Compound; Functional; Remark; Result
reaction Mo((CH3)3CN)2(N(CH3)2)2* → Mo((CH3)3CN)2(N(CH3)2)* + N(CH3)2* on Mo(111); rev-vdW-DF2; this method missed its lab check; "activation barrier from the adsorbed reactant 0.18 eV; energy of the transition state relative to the gas-phase reactant -4.60 eV"
bimolecular gas-phase exchange SiH2Cl2 + AlCl3 → SiHCl3 + AlHCl2; PBE0-D3(BJ)//ωB97X-D3(BJ); not checked against measurements; reaction enthalpy at 298 K 50.3 kJ/mol